Formula & Case & Theory & Zero-point energy E_ZP [eV] \\
\hline
gaseous WOCl2⁻ & doublet, anion of: dichlorooxotungsten & ωB97X-D3(BJ) & 0.133 \\
gaseous SiMe2(OSiMe3)2 & name: octamethyltrisiloxane & ωB97X-D3(BJ) & 8.402 \\
gaseous c-C5F8⁺ & doublet, cation of: octafluorocyclopentene & ωB97X-D3(BJ) & 1.480 \\
gaseous Mn2(CO)10 & name: dimanganese decacarbonyl & ωB97X-D3(BJ) & 2.431 \\